Simulation summary

Task: estimate the PBE+U result for LiCo2P2O8 (C2).
Answer: E_f -2.26 eV atom⁻¹

Task: estimate the DFT-PBEsol result for PbAl2TiO6 (I-42m) (at 20 GPa).
Answer: calculated direct gap Eg,dir 1.187 eV

Q: What does WC give for Na2PO8I (P3)?
A: The volume per atom is 27.9 A^3/atom.

Q: What does EAM (force field) give for Al5CoTaTi (P4/mmm, no. 123)?
A: The volume per atom is 16.0 A^3/atom.

Task: estimate the DFT-PBEsol result for MgZn3S4 (P3m1) (-2.4% uniaxial strain along [0001]).
Answer: average strain perpendicular to the loading direction 0.686 %

Task: estimate the PBE+U result for V4InTlO9 (C2/m, no. 12).
Answer: volume per atom 14.2 A^3/atom

Q: What does rVV10 give for ScYSi2O7 (C2, no. 5) (biaxial ε∥ = +3.6%, (001) plane)?
A: The direction-averaged hole mass mh (harmonic mean) is 2.111 mₑ.

Task: estimate the DFT-PBE result for a sheet of SnZrF6 (+1% biaxial strain in its plane).
Answer: E_vac − E_VBM 7.01 eV

Task: estimate the DFT-PBEsol result for WHfO5 (Pmn2_1, no. 31) (biaxial ε∥ = -0.5%, (010) plane).
Answer: unit-cell parameter a 3.815 angstrom, b-axis lattice constant 3.913 angstrom, c lattice constant 13.14 angstrom, density ρ 7.486 g/cm³, mean NN distance 1.889 angstrom and shortest Hf–X distance (X in the first shell) 1.968 angstrom

Q: What does DFT-PBEsol give for Cd2STe (R3m, no. 160)?
A: The volume per atom is 29.3 A^3/atom.

Task: estimate the SevenNet-0 (machine-learned potential) result for NbTaY2O8 (P2, no. 3).
Answer: G_VRH 59.07 GPa and modulus of elasticity (Hill average) 153.5 GPa

Task: estimate the mBJ result for Zn2SeTe (P3m1).
Answer: CBM effective mass 0.20 mₑ

Task: estimate the DFT-PBEsol result for LiPbH3 (Pm-3m) (on the lattice of LiBaH3).
Answer: longitudinal sound speed in the polycrystalline material 3.138 km/s, polycrystalline shear wave velocity 2.017 km/s and θD from the mean sound velocity 284.9 K

Q: What does SCAN give for Pd2Si (P63/mmc) (at 10 GPa)?
A: The calculated energy gap is 0.00 eV.
When Pd2Si (P-62m) at ambient pressure is measured, the band gap is 0 eV (a metal, no gap).

Q: What does DFT-PBE give for Al3As2PO12 (C2, no. 5) (uniaxial [001] strain of +1.6%)?
A: The calculated energy gap is 4.05 eV.

Task: estimate the DFT-PBE result for double perovskite Pb2MgTeO6 (Fm-3m, no. 225) ((001) plane strained biaxially by +1%, remaining dimensions unchanged).
Answer: energy relative to the unstrained structure 1.920 meV per atom and average in-plane stress (tensile positive) 2.648 GPa